DFT results

compound	symmetry	case	theory	remark	result
gas-phase dissociative ionization e⁻ + LaEt3 → LaEt2 + C2H5⁺ + 2 e⁻	-	-	PBE0-D3(BJ)//ωB97X-D3(BJ)	not checked against measurements	E$_{th}$ (thermochemical, 0 K) 10.77 eV
amorphous In-Zn oxide (In:Zn = 5:1)	-	O atom (bonded to 4 In at 2.08 to 2.58 Å), defect-free, quenched sample 7	LAK on r²SCAN geometries	such values missed their lab check; a learned potential made the glass	¹⁷O QCC (C_Q) 4.23 MHz
gas-phase addition Mo((CH3)3CN)2Cl2 + H2 → MoH((CH3)3CNH)((CH3)3CN)Cl2	-	-	transition-state theory with Eckart tunneling on ωB97M-V//ωB97X-D3(BJ)	not checked against measurements; may be far slower at low pressure	log10 k at 100 °C (high-pressure limit, k in cm³ molecule⁻¹ s⁻¹) -31.8; log10 k at 200 °C (high-pressure limit, k in cm³ molecule⁻¹ s⁻¹) -27.9; log10 k at 300 °C (high-pressure limit, k in cm³ molecule⁻¹ s⁻¹) -25.2; log10 k at 400 °C (high-pressure limit, k in cm³ molecule⁻¹ s⁻¹) -23.2
a 6-atom Fe cluster on bare CoSi2(111), ending in a Si-Co-Si trilayer	-	unreacted with the surface	r²SCAN+rVV10	this method missed its lab check; the flat form isn't level	E$_{upright}$/heaped − E$_{flat}$ 0.90 eV
α-quartz SiO$_{2}$	-	H-C pair (H$_\text{i}$–C$_\text{Si}$), net spin moment: 1 μB for charge 0, 0 μB for charge -1, metastable defect configuration for charge 0	HISS + one-dimensional multiphonon theory with HSE06 coupling	one charge is never the lowest (negative U); such values missed their lab check badly, and real capture can be far faster	electron capture cross section by direct multiphonon emission at 300 K for the defect in charge state 0 7.1e-15 cm²
wurtzite AlN	P6$_{3}$mc	S-Ca pair (S$_\text{N}$–Ca$_\text{Al}$), most stable configuration of each charge state	DFT (r2SCAN)	not checked against measurements	lowest eigenvalue of the elastic dipole tensor in charge state 0 (positive for lattice expansion) 24.5 eV; second-largest principal component of the elastic dipole tensor for charge state 0 (positive if the defect expands the lattice) 35.8 eV; P$_{1}$ in the 0 charge state (elastic dipole principal values ordered P$_{1}$ ≥ P$_{2}$ ≥ P$_{3}$, positive for dilatation of the crystal) 35.8 eV
amorphous In-Ga-Zn oxide (In:Ga:Zn = 1:1:2)	-	Zn atom (neighbours O at 1.94, 1.97 and 2.06 Å; H at 1.85 Å; nearest metal In at 2.97 Å; 1.85 Å from the defect) at an O vacancy holding one H (charge -1; as H on metal; the missing O was bonded to 2 In and 2 Zn; nearest metals Zn at 1.7 Å, Zn at 2.0 Å, In at 2.1 Å, In at 2.1 Å and In at 3.1 Å)	HSE06 on r²SCAN geometries	such values missed their lab check; a learned potential made the glass; it may ionize in a larger cell; metals trap two of the electrons, and in HSE06 such forms are almost never as stable as charge +1	⁶⁷Zn quadrupole coupling constant (C_Q) -28.0 MHz; quadrupolar asymmetry parameter η$_{Q}$ 0.63
CH$_{3}$O adlayer on the Al-terminated NiAl (100) facet	-	A = 1.0 nm²	rev-vdW-DF2	-	Φ(θ = 7.0 nm⁻²) 2.38 eV; q$_{Bader}$ per adsorbate (average, 7.0 nm⁻²) -0.95 e; Φ(θ = 8.0 nm⁻²) 2.54 eV; q$_{Bader}$ per adsorbate (average, 8.0 nm⁻²) -0.92 e; Φ(θ = 9.0 nm⁻²) 2.59 eV; q$_{Bader}$ per adsorbate (average, 9.0 nm⁻²) -0.90 e